DFT (r2SCAN) gives wurtzite GaN with Mg on 4.17% of the cation sites and O on 4.17% of the anion sites (stress-free, one quasi-random Ga46Mg2N46O2 cell) (remark: not checked against measurements) a basal-plane static dielectric constant at fixed strain of 9.54 and a static relative permittivity εr along c at constant strain of 10.67.

r²SCAN+rVV10 predicts that Si/C co-substituted wurtzite Al0.67Sc0.33N (4.17% of cation sites Si, 4.17% of anion sites C) (no applied stress, one SQS realization with cell contents Al30Sc16Si2C2N46) has a basal-plane static dielectric constant at fixed strain of 9.70 and a static relative permittivity εr along c at constant strain of 13.75.

DFT (LDA) predicts that wurtzite GaN alloyed with Be and Sn at 16.7% and 16.7% of the cation sites, respectively (no applied stress, one SQS realization with cell contents Ga32Be8Sn8N48) (remark: not checked against measurements) has a basal-plane static dielectric constant at fixed strain of 10.95 and a static relative permittivity εr along c at constant strain of 12.21.

DFT (PBEsol) predicts that wurtzite AlN with Zr on 18.8% of the cation sites and compensating vacancies on 6.25% of the cation sites (stress-free, one quasi-random Al36Zr9N48 cell) has a basal-plane static dielectric constant at fixed strain of 10.17 and a static relative permittivity εr along c at constant strain of 17.20.

r²SCAN+rVV10 predicts that wurtzite-type Al0.83Sc0.17N with indium substituted on 8.33% of the cation sites (no applied stress, one SQS realization with cell contents Al36Sc8In4N48) has a basal-plane static dielectric constant at fixed strain of 8.92 and a static relative permittivity εr along c at constant strain of 11.14.

DFT (r2SCAN) gives wurtzite GaN alloyed with Ca and Hf at 16.7% and 16.7% of the cation sites, respectively ((0001) film, 0% biaxial strain, one Ga32Ca8Hf8N48 SQS) (remark: not checked against measurements) a basal-plane static dielectric constant at fixed strain of 11.08 and a static relative permittivity εr along c at constant strain of 13.72.

DFT (PBEsol) predicts that wurtzite GaN with Ca on 4.17% of the cation sites and Zr on 4.17% of the cation sites (stress-free, one quasi-random Ga44Ca2Zr2N48 cell) (remark: not checked against measurements) has a basal-plane static dielectric constant at fixed strain of 10.59 and a static relative permittivity εr along c at constant strain of 12.13.

DFT (r2SCAN) gives wurtzite GaN alloyed with Zn and Si at 8.33% and 8.33% of the cation sites, respectively ((0001) film, -2% biaxial strain, one Ga40Zn4Si4N48 SQS) (remark: not checked against measurements) a basal-plane static dielectric constant at fixed strain of 9.30 and a static relative permittivity εr along c at constant strain of 10.76.

r²SCAN+rVV10 gives wurtzite-type GaN with indium substituted on 33.3% of the cation sites ((0001) film, +1% biaxial strain, one Ga32In16N48 SQS) (remark: not checked against measurements) a basal-plane static dielectric constant at fixed strain of 11.03 and a static relative permittivity εr along c at constant strain of 12.05.

hybrid DFT (HSE06) gives wz-AlN:In (8.33 at.% of cations) with In in unbroken [0001] columns (unstrained Al44In4N48 supercell) a basal-plane static dielectric constant at fixed strain of 8.02 and a static relative permittivity εr along c at constant strain of 9.42.

DFT (r2SCAN) predicts that wurtzite ZnO with La on 8.33% of the cation sites and compensating vacancies on 4.17% of the cation sites (stress-free, one quasi-random Zn42La4O48 cell) (remark: not checked against measurements) has a basal-plane static dielectric constant at fixed strain of 12.21 and a static relative permittivity εr along c at constant strain of 11.10.

hybrid DFT (HSE06) predicts that wurtzite AlN alloyed with Ca and Si at 25% and 25% of the cation sites, respectively (no applied stress, one SQS realization with cell contents Al24Ca12Si12N48) has a basal-plane static dielectric constant at fixed strain of 10.24 and a static relative permittivity εr along c at constant strain of 12.39.